- CoMn$_5$ (10$\bar{1}$0) surface in P$\bar{6}$2m, 11.1 Å thick: MEAM (force field) specific surface energy 1.64 J m-2
- I$_6$Rb$_2$Ru (111) surface in Fm$\bar{3}$m, 19.1 Å thick: WC (remark: doubtful: it includes the strain energy of another functional's geometry) specific surface energy 0.09 J m-2
- Ag$_5$Au (110) surface in P4/mmm, 8.2 Å thick: PBEsol specific surface energy 1.16 J m-2
- In$_2$ScY$_2$ (100) surface in P4/mbm, 11.7 Å thick: HSE06 (remark: doubtful: it includes the strain energy of another functional's geometry) specific surface energy 1.42 J m-2